Calculations on orthorhombic YRhGa2 [Cmcm, #63] with PBEsol yield an electrical resistivity at 300 K of 49 μΩ·cm.

Calculations on hexagonal MoCoP2 [P63/mmc, #194] with r2SCAN yield an electrical resistivity at 300 K of 27 μΩ·cm.

Calculations on trigonal LiAu2Al2 [P-3m1, #164] with PBEsol yield an electrical resistivity at 300 K of 8 μΩ·cm.

With r2SCAN, we obtain for La2CF [R-3m] an electrical resistivity at 300 K of 32 μΩ·cm.

Calculations on tetragonal Ti3TcH4 [P4/mmm, #123] with r2SCAN yield an electrical resistivity at 300 K of 15 μΩ·cm.

Calculations on trigonal LaZn2As2 [P-3m1, #164] with PBEsol yield an electrical resistivity at 300 K of 44 μΩ·cm.

With PBEsol, we obtain for Ca2Cu2I [P-6m2] an electrical resistivity at 300 K of 18 μΩ·cm.

With PBEsol, we obtain for YThP2 [P4/mmm] an electrical resistivity at 300 K of 13 μΩ·cm.